- Hf₂PdAg (#123), at the lattice parameters of Lu₂PdAg: LDA (VWN) DOS near E_F (about ±0.2 eV) 1.129 states/eV per atom
- ordered CsK₀.₅Rb₀.₅PtC₂ (#8): PBEsol formation energy -0.03 eV atom⁻¹
- Bi2O2Se (I4/mmm), +3% biaxial strain in the (100) plane: GLLB-SC calculated lowest direct band-gap energy E_dir 1.959 eV
- Ta4Au (Fmmm): PBEsol B_0 208 GPa
- BaCaBiBr (R-3m): PBEsol (remark: doubtful: two programs disagree under PBEsol) hole effective mass (harmonic mean over directions) 1.355 m_e
- Ti2RhPdGa2 (P-6m2): r²SCAN volume per atom 14.7 Å³ per atom
- Ru₄Al₃Sn (#47), at the lattice parameters of Ru₄Al₃Ge: LDA+SOC DOS near E_F (about ±0.2 eV) 0.676 states/eV per atom
- ordered Mg₀.₁₂₅Zn₀.₈₇₅O (#156): PBEsol+D3(BJ) (remark: doubtful: it includes the strain energy of another functional's geometry) formation energy -1.61 eV atom⁻¹